Calculated properties

formula, symmetry, system, method, result
TiRhCu2, P4/mmm, -, WC, density of states within about 0.4 eV of the Fermi level 0.912 states/eV per atom
AuPd8Y3, Cm, -, AM05, density of states within about 0.4 eV of the Fermi level 0.513 states/eV per atom
filled skutterudite CaFe4Sb12, -, "lead replacing antimony (Pb_Sb), 1 out of 24", TM, density of states within about 0.4 eV of the Fermi level 0.596 states/eV per atom; spin polarisation near the Fermi level -56.00 %; net spin moment of the cell 4.758 μB; largest spin moment on one atom 0.806 μB
GeOsSc, P-62m, "neutral hydrogen in an interstitial position (H_i), 27-site supercell", PBEsol, density of states within about 0.4 eV of the Fermi level 0.306 states/eV per atom